Calculated properties

r2SCAN+rVV10 predicts that C12H32S2Si4 in P-1 has a cell volume per atom of 9.8 Å³/atom.

r2SCAN predicts that Sr6Cu2N in P21/c has a ħω_p of 2.10 eV, a Fermi-surface rms average of vF of 3.20 ×10⁵ m/s, a bulk resistivity × electron mean free path of 37.8 ×10⁻¹⁶ Ω m², a ħω_p,min of 1.96 eV, a Drude plasma energy (maximum over directions) of 2.19 eV and a ρ × λ (best axis) of 35.4 ×10⁻¹⁶ Ω m².

r2SCAN predicts that Ca2HfPt4Ga3 in P-4m2 has a ⟨q_Bader⟩(Ca) of 1.44 e, a ⟨q_Bader⟩(Hf) of 1.67 e, a ⟨q_Bader⟩(Pt) of -1.37 e and a ⟨q_Bader⟩(Ga) of 0.31 e.

r2SCAN gives Au2Si2Sr in P4/nmm an Im ε_inter at ħω = 3 eV of 8.9 and an Im ε_inter at ħω = 5 eV of 6.3.

r2SCAN gives Ho5Pt3 in P6_3/mcm a shortest Ho–Pt distance of 2.89 Å.

r2SCAN+rVV10 shifted to the HSE06 gap predicts that TlCuAsCl6 in C2 has a calculated absorption onset relative to the band gap of 0.09 eV, a direct optical absorption onset E_onset at 10 μm⁻¹ of 2.14 eV and an ideal solar cell efficiency for a 0.5 μm thick absorber with direct absorption only of 19.4 %.

r2SCAN predicts that AlCoLa in C2/m has a wavelength of the reflectance dip of 500 nm and a reflectivity at the bottom of the spectral dip of 48 %.

r2SCAN+U predicts that MgO7P2V in C2 has a Vzz at the Mg nucleus of 1.07 ×10²¹ V/m², a (Vxx − Vyy)/Vzz at the Mg site of 0.37, a Mg quadrupolar coupling constant CQ (absolute value) of 5.12 MHz, a highest ν_NQR(Mg) of 1.50 MHz, a Vzz at the V nucleus of 3.27 ×10²¹ V/m² and a (Vxx − Vyy)/Vzz at the V site of 0.15.